Calculated properties

LaScO3 [Pm-3m], on the lattice of LaAlO3; PBEsol; nearest-neighbor distance averaged over all atoms 2.042 Å; mean distance d_avg of the 6 nearest atoms from the Sc site 1.886 Å
RuCoNiSi6 [P3m1]; MACE-MPA-0 (machine-learned potential); mean atomic volume 13.8 Å³ per atom
cubic lanthanum cobaltite [Pm-3m]; PBEsol (remark: doubtful); net magnetic moment μ 0.33 μB per atom [observed: LaCoO3 (phase not stated): saturation moment per atom 0.14 μB (film, 10 K, epitaxially strained on LSAT(111))]
CsTlF3 [Fm-3m], -2% biaxial strain in the (001) plane; HSE06@PBE; theoretical smallest valence-to-conduction band gap at the same k-point 3.138 eV